Simulation summary

We ran r2SCAN-D4 on Rh2(bicyclopentanedicarboxylate)(difluoroterephthalate)(tetrazine) and found that its binding of CF4 is 22.8 kJ/mol, its binding of NF3 is 22.7 kJ/mol, its density is 1.02 g/cm³ and its largest sphere that passes is 4.7 Å.